| compound | case | theory | remark | core-level W 4f7/2 binding energy (from the Fermi level, calibrated to one measured line) [eV] | core-level W 4f7/2 binding-energy shift (relative to the substrate's own line) [eV] | initial-state part of the W 4f7/2 shift (relative to the substrate's own line) [eV] | final-state (screening) part of the W 4f7/2 shift (relative to the substrate's own line) [eV] |
|---|---|---|---|---|---|---|---|
| bare W(110) slab | surface W atom (bonded to 10 W, and to S of the adsorbate; 0.1 Å above the adsorbate-free surface's top heavy atom; one of 2 alike) beside intact adsorbed EtSH, coverage 0.88 per nm² | r2SCAN ΔSCF on r2SCAN+rVV10 geometries | its lab check passed, but had no case like this; at best metastable, as a reacted form is lower | 31.19 | -0.20 | -0.07 | -0.13 |